Calculated properties

compound; space group; method; remark; magnetic moment per atom [μB per atom]
trigonal MoAlGe; P3212, #153; r2SCAN; -; 0.0
rhombohedral Nd3ScO6; R-3, #148; r2SCAN; 4f moments left out; 0.0
trigonal BaIn2Ge2; P-3m1, #164; r²SCAN+rVV10; -; 0.0
orthorhombic BaZn2O3; Cmc21, #36; r²SCANh; -; 0.0
orthorhombic MnCoAl5; Cmcm, #63; r2SCAN; -; 0.0
rhombohedral MgZrN2; R-3m, #166; HSE06; -; 0.0
orthorhombic InSn2S4; Cmmm, #65; r2SCAN; -; 0.0
monoclinic La2ZnNiO6; P21/c, #14; r²SCAN+U; -; 0.0